Calculated properties

Q: What does r2SCAN ΔSCF give for the magnesium–hydrogen complex (Mg_Ga–H_i) in zinc blende gallium phosphide (charge 0, atom: P with 1 H at 1.41 Å and 3 Ga at 2.37 to 2.38 Å, 1.4 Å from the defect) (remark: such values missed their lab check, which had only other elements; one k-point can split like atoms by about 0.3 eV)?
A: The core-level P 2p binding-energy shift (relative to the perfect crystal) is 0.81 eV, the initial-state part of the P 2p shift (relative to the perfect crystal) is 0.59 eV and the final-state (screening) part of the P 2p shift (relative to the perfect crystal) is 0.22 eV.

Task: estimate the r2SCAN result for W on Hf's site next to interstitial H in HfZrO4 (Pc) (net spin 1 μB at charge 0 and 2 μB at charge -1, in a metastable form at charge -1) (remark: the carrier changes its orbital on the way; the host also self-traps holes; from an extrapolated curve; such barriers missed their lab check, and real ones can be far lower).
Answer: Marcus capture barrier (hole capture at charge -1) 0.91 eV

Task: estimate the rev-vdW-DF2 result for the reaction ZrF4(g) + 7/2 [AlI3]2(g) + 21/2 H2(g) → ZrAl3(s) + 4 AlF(g) + 21 HI(g) (remark: this method missed its lab check, putting depositions too far uphill).
Answer: electronic reaction energy 27.16 eV, reaction free energy with each gas at 1 bar (200 °C) 19.05 eV, reaction free energy with each gas at 1 bar (300 °C) 17.55 eV and reaction free energy with each gas at 1 bar (400 °C) 16.07 eV

Task: estimate the r2SCAN ΔSCF on r2SCAN+rVV10 geometries result for a C atom (in C8H20N2Si; bonded to 2 H, N and C; one of 4 alike) of reacted SiH2(NEt2)2 (split into C8H20N2Si (on Ir) and 2 × H (on Ir)) on bare Ir(111) (coverage 0.63 per nm²) (remark: not checked against measurements; other products may be lower; a charge-transfer final state, so the main line may lie higher).
Answer: core-level C 1s binding-energy shift (relative to C bonded to 2 H, N and C in gaseous SiH2(NEt2)2, after adding the adsorbate-free surface's work function) 0.22 eV and final-state (screening) part of the C 1s shift (relative to C bonded to 2 H, N and C in gaseous SiH2(NEt2)2, after adding the adsorbate-free surface's work function) -1.58 eV

Q: What does HSE06 on r2SCAN+rVV10 geometries give for Al,Ta-codoped polar orthorhombic Hf0.5Zr0.5O2 (Pca2₁) with 6.25% Al and 6.25% Ta on the cation sites (epitaxial constraint: polar phase (001), biaxial strain -2%, orientation of lowest energy for this phase, 1 SQS, Hf14Zr14Al2Ta2O64) (remark: not checked against measurements)?
A: The highest filled level relative to the polar Pca21 film's (aligned at the anions) is -0.06 eV and the lowest empty level relative to the polar Pca21 film's (aligned at the anions) is -0.03 eV.

Task: estimate the rev-vdW-DF2 result for OH on θ = 0.25 ML O (fcc hollows, 2×2) on Pt(111) (0.94 intact molecules per nm²) (remark: not checked against measurements).
Answer: adsorption energy (negative if bound) -2.35 eV

Task: estimate the r2SCAN on r2SCAN+rVV10 geometries result for a C atom (bonded to H and 2 C, and to Ga of the surface) of intact adsorbed Pt(MeCp)Me3 on pristine GaN(10-10) (adsorption density 1.01 nm⁻²) (remark: partly dissociated, with a bond stretched by over 18%; at best metastable, as a reacted form is lower).
Answer: Bader charge of C (ground state) -0.25 e, Bader charge of C (with the core hole, counting its charge) -1.26 e and adsorbate's gain of Bader electrons with the core hole (which overstates the charge transfer) 0.29

Task: estimate the HSE06 result for Mo on In's site next to interstitial O in bixbyite In2O3 (Ia-3) (charge 0, spin 1/2, on the In site with 6 O at a mean 2.19 Å, about C1 symmetry, nucleus: In with 6 O at 2.09 to 2.20 Å, 3.89 Å from the atom with the most spin).
Answer: quadrupole coupling eQVzz/h of ¹¹⁵In 143 MHz, field-gradient asymmetry η 0.72, net spin on the atom (in its Voronoi cell) 0.004 electrons, net s spin on the atom (in its PAW sphere) 0.002 electrons, net p spin on the atom (in its PAW sphere) 0.001 electrons and net d spin on the atom (in its PAW sphere) 0.001 electrons

Q: What does ωB97X-D3(BJ) give for the gas-phase ligand exchange RhH2F4 + BH3 → RhH3F3 + BH2F?
A: The B-H distance (reacting bond in the second reactant) is 1.20 Å, the B-H Mayer bond order (reacting bond in the second reactant) is 0.98 and the Hirshfeld charge on the B in the second reactant is 0.18 e.

Q: What does r2SCAN ΔSCF on r2SCAN+rVV10 geometries give for a Si atom (bonded to 4 O) of intact adsorbed Si(OEt)4 on fluorinated (-111) facet of m-HfO2 (θ_F = 18.3 nm⁻²) (adsorption density 0.76 nm⁻²) (remark: its lab check passed, but had no case like this; the surface is metastable, as it has a lower form; a bond of the surface opens)?
A: The core-level Si 2p3/2 binding energy (from the vacuum level of the adsorbate-free surface, calibrated to one measured line) is 109.71 eV.

Q: What does ωB97M-V/C-PCM//B3LYP-D4 give for the Si–O scission in SiF3–OAl(OH)3⁻ by HF in aqueous solution (cluster model for Al-bearing silicate) (3 extra explicit H2O, [etchant] = 1 M, associative alternative to the lowest pathway found) (remark: this method missed its lab check; the metal has fewer neighbors than in many solids, so may react far more easily than its film; the metal may hold too few waters; forms with a further bridge, which can be much lower, were left out)?
A: The Gibbs energy barrier at 25 °C (largest rise from the reactants or any minimum reached first) is 37.1 kJ/mol.

Task: estimate the HSE06 on r2SCAN geometries result for an In atom (bonded to 6 O at 2.12 to 2.30 Å) (the higher in coupling of 2 such) in amorphous In-Ga-Zn-O (In:Ga:Zn = 2:1:3) (no defects, quench #3) (remark: such values missed their lab check, which had only other elements; a learned potential made the glass).
Answer: quadrupole coupling C_Q of ¹¹⁵In 232 MHz

Q: What does rev-vdW-DF2 give for adsorbed BH on Rh(100) (remark: some starts fell apart, so it may be short-lived)?
A: The net Bader charge on the adsorbate is 0.11 e, the work function change on adsorption (one adsorbate per 1.16 nm²) is 0.02 eV and the highest harmonic wavenumber of the adsorbate is 1624 cm-1.

Task: estimate the HISS result for O-vacancy defect near the interface of an amorphous Hf0.5Zr0.5O2 film on amorphous SiO2 (1.3 Å into the amorphous Hf0.5Zr0.5O2 from interface 2, total charge +1, reaction: H in the O vacancy → the vacancy + H on a nearby anion) (remark: one path at one site in one model; not checked against measurements).
Answer: forward barrier 2.84 eV, reverse barrier 0.43 eV and reaction energy (final less initial state) 2.41 eV

Q: What does r2SCAN give for an O atom (bonded to 4 In; 3.35 Å from the defect) at an O vacancy (charge 0; the missing O was bonded to 4 In; nearest metals In at 1.8 Å, In at 2.0 Å, In at 2.4 Å, In at 2.7 Å and In at 3.6 Å) in amorphous In-Ga-Zn-O (In:Ga:Zn = 4:1:1) (remark: not checked against measurements; a learned potential made the glass; it may ionize in a larger cell; with the core hole its sign may differ)?
A: The initial-state O 1s binding-energy shift (relative to its element's mean in the defect-free film) is -0.22 eV and the initial-state O 1s binding-energy shift (relative to the same atom without the defect) is -0.01 eV.

Q: What does HISS give for the phosphorus–phosphorus complex (P_Si–P_Si) in α-quartz silica (P3_221) (net magnetization 0 μB (q = +2), 1 μB (q = +1)) (remark: one charge is never the lowest (negative U); the pair isn't bound at some charges; from an extrapolated curve; such values missed their lab check)?
A: The relaxation energy (charge +1, from the geometry of charge +2) is 4.14 eV.

Task: estimate the RPBE//rev-vdW-DF2 result for the reaction Si2H6* → 2 SiH3* on Co/Si-terminated CoSi(100) precovered with 13.7 Si per nm² (1.17 nm² cell).
Answer: reverse activation barrier from the separately adsorbed products 2.71 eV and energy of the transition state relative to the gas-phase reactant 1.41 eV

Task: estimate the DD-r2SCAN result for the sodium–vacancy complex (Na_Cd–Vac_Cd) in zinc blende cadmium telluride (F-43m) (global-minimum configuration found for each charge state) (remark: the pair may not be bound; not checked against measurements).
Answer: relaxation volume (charge -3, Fermi level at the valence band top) -19.3 Å³, relaxation volume (charge -3, Fermi level at the conduction band bottom) -59.6 Å³, slope of the formation energy with tensile biaxial strain in the (001) plane (charge -3, Fermi level at the valence band top, minimum over orientations) 31 meV/%, slope of the formation energy with tensile biaxial strain in the (001) plane (charge -3, Fermi level at the valence band top, maximum over orientations) 37 meV/%, slope of the formation energy with tensile strain under uniaxial stress along [110] (charge -3, Fermi level at the valence band top, minimum over orientations) 14 meV/% and slope of the formation energy with tensile strain under uniaxial stress along [110] (charge -3, Fermi level at the valence band top, maximum over orientations) 19 meV/%

Q: What does r2SCAN give for the silicon self-interstitial in beta-silicon carbide (net magnetization 0 μB (q = +4), 1 μB (q = +3)) (remark: depends on the cell's size; this method missed its lab check)?
A: The transition level above valence band (+4/+3) is 0.98 eV and the transition level below conduction band (+4/+3) is 0.74 eV.

Q: What does r2SCAN give for the carbon–magnesium complex (C_O–Mg_Al) in α-alumina (R-3c) (charge 0, C1 symmetry, local vibrational mode: the only one)?
A: The share of the mode's kinetic energy (on the defect's C) is 0.72, the share of the mode's kinetic energy (on an Al 1.93 Å from the defect's C) is 0.12, the share of the mode's kinetic energy (on an Al 1.99 Å from the defect's C) is 0.04 and the angle of the motion from the c axis (for the defect's C) is 49 degrees.

Task: estimate the PBEsol ΔSCF on HSE06 geometries result for a Zr atom (bonded to 5 O at 1.98 to 2.20 Å; 8.6 Å from the defect's centre; 0.7 Å into the amorphous SiO2 from the SiO2/ZrO2 interface nearest the channel's upper face) at interstitial H (charge +1; 0.9 Å into the Si from the Si/SiO2 interface at the channel's upper face) in a stack of ZrO2-on-SiO2 dielectric stack on the (001) surface of silicon (remark: atoms' shifts narrowly missed their lab check; one small model of the interface; a final state kept from drawing electrons into an empty level; includes this model's interface dipole).
Answer: core-level Zr 3d binding-energy shift (relative to the mean line inside the amorphous ZrO2 without the defect) 0.68 eV, initial-state part of the Zr 3d shift (relative to the mean line inside the amorphous ZrO2 without the defect) 0.41 eV and final-state (screening) part of the Zr 3d shift (relative to the mean line inside the amorphous ZrO2 without the defect) 0.27 eV

Q: What does r2SCAN give for oxygen vacancy near the Al2O3/GaN(0001) interface (1.7 Å into the amorphous Al2O3 from interface 2, the N face, (000-1), of GaN against Al2O3, total charge +1, reaction: H in the O vacancy → the vacancy + H on a nearby anion) (remark: one path at one site in one model; not checked against measurements)?
A: The forward barrier is 3.22 eV, the reverse barrier is 0.43 eV and the reaction energy (final less initial state) is 2.80 eV.

Task: estimate the LAK on r2SCAN geometries result for an H atom (neighbours Ga at 1.60 Å (which has 3 O); nearest O at 2.67 and 2.68 Å) at an O vacancy holding one H (charge 0; as H on metal; the missing O was bonded to 1 In and 2 Ga; nearest metals Ga at 2.0 Å, Ga at 2.3 Å, In at 2.4 Å, In at 2.7 Å and In at 3.5 Å) in amorphous In-Ga-O with In:Ga = 1:1 (remark: a learned potential made the glass; this form is never the stable one in HSE06).
Answer: net s spin on the atom (in its PAW sphere) 0.012 electrons

Task: estimate the r2SCAN on r2SCAN+rVV10 geometries result for a C atom (in C5H2F6O2; bonded to H and 2 C) of reacted hexafluoroacetylacetone (enol) (inserted into a surface Si-Si bond) on fluorine-passivated Si(100)-2×1 surface with a single F on every dimer atom (adsorption density 0.85 nm⁻²) (remark: other products may be lower).
Answer: Bader charge of C (ground state) 0.02 e, Bader charge of C (with the core hole, counting its charge) -1.21 e and adsorbate's gain of Bader electrons with the core hole (which overstates the charge transfer) 0.20

Q: What does RPBE on rescaled rev-vdW-DF2 geometries give for Ir in place of one Si atom in the top plane of the Si-terminated NiSi2(111) surface (Ir relaxes off the site) (remark: the same calculation in rev-vdW-DF2 missed its lab check on pure metals)?
A: The substitution energy (Ir taken from solid Ir, Si returned to solid Si) is 0.49 eV and the segregation energy (from the like site 4.6 Å deep, negative if this site is favored) is 0.61 eV.

Q: What does HISS give for molybdenum replacing gallium in beta-gallium oxide (Ga site, CN = 6 (O), d_avg = 2.00 Å, M = 2 μB (q = +1), 3 μB (q = 0)) (remark: the host also self-traps holes; such barriers missed their lab check, and real ones can be far lower)?
A: The Marcus capture barrier (hole capture at charge 0) is 1.45 eV.

Q: What does r2SCAN+rVV10 on rev-vdW-DF2 geometries give for an ordered monolayer of the thiol C10H5F17S (R-SH → RS* + H*, R = 1H,1H,2H,2H-perfluorodecyl, H* on a surface anion) on bare tetragonal SrTiO3(001), TiO2-ended (2.2 molecules per nm², 2 per cell) (remark: not checked against measurements)?
A: The reaction energy per molecule (from the uncoated surface and the gas, negative if favourable) is -2.08 eV.

Q: What does r2SCAN give for a Zn atom (bonded to 4 O; 3.46 Å from the defect) at an O vacancy (charge 0; the missing O was bonded to 1 Ga and 3 Zn; nearest metals Zn at 1.5 Å, Ga at 1.6 Å, Zn at 2.0 Å, Zn at 2.7 Å and Zn at 3.5 Å) in amorphous In-Ga-Zn-O (In:Ga:Zn = 1:3:6) (remark: such values missed their lab check; a learned potential made the glass)?
A: The quadrupole coupling C_Q of ⁶⁷Zn is 14.0 MHz and the field-gradient asymmetry η is 0.82.

Task: estimate the r2SCAN result for a Zn atom (bonded to 4 O; 3.47 Å from the defect) at interstitial H (charge -1; as H on metal; nearest metals Zn at 1.7 Å, Zn at 1.7 Å, Zn at 2.9 Å, Zn at 3.1 Å and Zn at 3.2 Å) in amorphous In-Zn oxide (In:Zn = 1:5) (remark: such values missed their lab check; a learned potential made the glass; usually not the lowest form at this charge; the sign means little, as η is near 1).
Answer: quadrupole coupling C_Q of ⁶⁷Zn -17.0 MHz and field-gradient asymmetry η 0.93

Task: estimate the r2SCAN result for dissolved Be in palladium silicide (Pd2Si) (P-62m) (chemical-potential range limited by precipitation of the pure elements or by vacancies forming spontaneously, without other compounds as competing phases) (remark: not checked against measurements).
Answer: equilibrium activation energy of diffusion as an interstitial, from its most stable site (Pd-rich) 2.89 eV and equilibrium activation energy of diffusion as an interstitial, from its most stable site (Si-rich) 1.67 eV

Task: estimate the r2SCAN+rVV10 result for SF4 adsorbed at the bare (-111) face of monoclinic ZrO2 (0.75 intact molecules per nm²) (remark: not checked against measurements; at best metastable, as a reacted form is lower in r2SCAN+rVV10).
Answer: adsorption energy (negative if bound) -0.93 eV

Q: What does r2SCAN molecular dynamics give for a recoiling S atom in WS2 (2H polytype, bonded to 3 W, 150-atom cell at 0 K, at r2SCAN+rVV10's lattice, kicked along [-0.11 -0.89 1 -0.55], 104° from pointing at a bonded neighbour, on a line that passes 1.1 Å from the S atom 4.7 Å ahead, one trajectory after a recoil of 15.7 eV)?
A: The distance of the struck atom from its site (at 3.49 fs) is 0.34 Å, the distance of the struck atom from its site (at 5.87 fs) is 0.56 Å, the distance of the struck atom from its site (at 8.33 fs) is 0.78 Å, the distance of the struck atom from its site (at 12.22 fs) is 1.12 Å, the distance of the struck atom from its site (at 17.84 fs) is 1.56 Å and the distance of the struck atom from its site (at 27.2 fs) is 2.23 Å.